Calculated properties

Si(100)-(2×1), with one H on each dimer atom, etch step (*Si)SiCl3 + HCl(g) → *SiH + SiCl4(g) (HCl breaking the last Si-Si back bond; once the site has reacted with 2 HCl), 1.18 nm² cell by transition-state theory on rev-vdW-DF2//r2SCAN+rVV10 (remark: r2SCAN+rVV10 missed its lab check on barriers; a lower path may exist; other bonds change too) => lg(r/s⁻¹) per free surface site at 25 °C, starting from the gas at a pressure of 1 Torr -28.7, lg(r/s⁻¹) per free surface site at 250 °C, starting from the gas at a pressure of 1 Torr -15.1, lg(r/s⁻¹) per free surface site at 600 °C, starting from the gas at a pressure of 1 Torr -7.8, log10 of the rate constant (s⁻¹) from the adsorbed state at 25 °C -22.3, log10 of the rate constant (s⁻¹) from the adsorbed state at 250 °C -7.8
Si0.5Ge0.5(100)-(2×1), with one H on each dimer atom, etch step (*Ge)2(*GeH)SiH + H2O(g) → (*Ge)(*GeH)SiH(OH) + *GeH (H2O breaking the Si-Ge back bond), at the Si that starts bonded to H at 1.49, Ge at 2.38, Ge at 2.39 and Ge at 2.45 Å, whose 2.39 Å bond breaks, 1.22 nm² cell by transition-state theory on HSE06-D3(BJ)//r2SCAN+rVV10 with a ωB97M-V cluster correction (remark: r2SCAN+rVV10 missed its lab check on barriers; one random arrangement of the alloy) => log10 of the rate of passage through the TS in s⁻¹ per free site from the gas-phase reactant at 1 Torr and 25 °C -19.3, log10 of the rate of passage through the TS in s⁻¹ per free site from the gas-phase reactant at 1 Torr and 250 °C -10.1, log10 of the rate of passage through the TS in s⁻¹ per free site from the gas-phase reactant at 1 Torr and 600 °C -5.1, log10 of the rate constant in s⁻¹ for reaction from the adsorbed state at 25 °C -14.1, log10 of the rate constant in s⁻¹ for reaction from the adsorbed state at 250 °C -3.7
hydrogen-covered germanium (001) 2×1 surface, reaction SiH2Cl2(g) + H* → SiH2Cl* + HCl(g) (exchange with a surface group; the two bonds swap partners) at a surface Ge atom, A = 2.56 nm² per surface cell by transition-state theory on rev-vdW-DF2//r2SCAN+rVV10 (remark: not checked against measurements) => log rate (base 10, s⁻¹ per free site) with the gas at 1 Torr as the initial state, at 300 °C -9.2, log rate (base 10, s⁻¹ per free site) with the gas at 1 Torr as the initial state, at 400 °C -7.4, log rate (base 10, s⁻¹ per free site) with the gas at 1 Torr as the initial state, at 500 °C -6.1, log10 of the rate constant in s⁻¹ from the adsorbed state at 300 °C 0.0, log10 of the rate constant in s⁻¹ from the adsorbed state at 400 °C 1.9, log10 of the rate constant in s⁻¹ from the adsorbed state at 500 °C 3.3
α-cristobalite SiO₂(101) slab with 4.9 single Si–OH groups per square nanometer of surface, reaction O-WF5* + H → O-WF4* + HF (ligand's removal by a hydrogen atom; following O-H* + WF6 → O-WF5* + HF; the grafted W is bonded to one O of the surface), in-plane supercell area of 1.63 nm² by transition-state theory on HSE06-D3(BJ)//r2SCAN+rVV10 with a ωB97M-V cluster correction (remark: not checked against measurements) => lg(r/s⁻¹) per vacant site for reaction from the gas phase at 100 °C and 1 Torr -3.6, lg(r/s⁻¹) per vacant site for reaction from the gas phase at 200 °C and 1 Torr -1.7, lg(r/s⁻¹) per vacant site for reaction from the gas phase at 300 °C and 1 Torr -0.4, lg(r/s⁻¹) per vacant site for reaction from the gas phase at 400 °C and 1 Torr 0.5